Calculated properties

- monoclinic RhMgCa2O6 [P2_1/c]: DFT (r2SCAN) atomic volume 11 Å³/atom
- orthorhombic Au2KRbS2 [Amm2]: r²SCAN+rVV10 atomic volume 28 Å³/atom
- rhombohedral ordered Cs0.5K0.5Cl [R-3m]: r²SCAN+rVV10 atomic volume 35 Å³/atom
- triclinic C16H14BrCuN2O [P-1]: r²SCAN+rVV10 atomic volume 10 Å³/atom
- hexagonal SnNb3B2 [P6_3/mmc]: DFT (r2SCAN) atomic volume 15 Å³/atom
- monoclinic AcPm2Tl3Te6 [C2/m]: r²SCAN+rVV10 atomic volume 37 Å³/atom
- monoclinic Al3RuY3 [C2/m]: DFT (r2SCAN) atomic volume 23 Å³/atom
- MgMoRh2 [P4/mmm]: DFT (r2SCAN) atomic volume 15 Å³/atom
- monoclinic V3CrLi2O8 [C2/c]: r²SCAN+U atomic volume 10 Å³/atom
- monoclinic PtGeO4 [C2/m]: r²SCAN+rVV10 atomic volume 11 Å³/atom
- orthorhombic AuRb5OBr2 [Cmcm]: r²SCAN+rVV10 atomic volume 34 Å³/atom
- Li3Sc2NpS6 [C2/m]: DFT (r2SCAN) atomic volume 19 Å³/atom